AlH2(Me-amd)* decomposition to AlH2* and Me-amd* over Al/Co-terminated CoAl(110), Me-amd: N,N'-dimethylacetamidinate | harmonic transition-state theory on optB88-vdW//rev-vdW-DF2 (remark: the same calculation in rev-vdW-DF2 missed its lab check on barriers; the path may rise further; a much lower path may exist; only an estimate, as no saddle converged) | log10 of the forward rate constant in s⁻¹ (200 °C) -3.5 | log10 of the forward rate constant in s⁻¹ (300 °C) -1.3 | log10 of the forward rate constant in s⁻¹ (400 °C) 0.3 | log10 of the backward rate constant in s⁻¹ (300 °C, per site at unit coverages) 7.6 | log10 of the reaction probability per collision from the gas (300 °C) 0.0
the reaction TiBr4* → TiBr3* + Br* on Al-terminated Al3Ti(110) | harmonic transition-state theory on optB88-vdW//rev-vdW-DF2 (remark: the same calculation in rev-vdW-DF2 missed its lab check on barriers; the program warned about an electronic state; no saddle was found on the path) | log10 of the forward rate constant in s⁻¹ (200 °C) 10.9 | log10 of the forward rate constant in s⁻¹ (300 °C) 11.5 | log10 of the forward rate constant in s⁻¹ (400 °C) 11.9 | log10 of the backward rate constant in s⁻¹ (300 °C, per site at unit coverages) 12.2